formula & case & method & remark & ionization potential [eV] \\
\hline
CdCl2 & 2D sheet, bilayer, 180° twist, Cl on top of Cl & LDA & - & 7.99 \\
BP & 2D sheet, 2L, parallel orientation, B eclipsing B & rev-vdW-DF2 & - & 4.98 \\
S2Ti & 2D sheet, 2L, parallel orientation, S eclipsing S & vdW-DF2 & - & 6.16 \\
HgPbTe2 & 2D sheet, 2L, parallel orientation, Te eclipsing Te & rev-vdW-DF2 & doubtful & 5.19 \\
Te2W & 2D sheet, bilayer, 180° twist, Te on top of Te & LDA & - & 4.96 \\
Bi2SeTe2 & 2D sheet, 180°-twisted bilayer, Te-on-Se stacking & LDA & doubtful & 5.77 \\
BiSbTe3 & 2D sheet & HSE06@PBE & doubtful & 5.30 \\
GaSe & 2D sheet, bilayer, 180° twist, Se on top of Se & LDA & - & 5.77 \\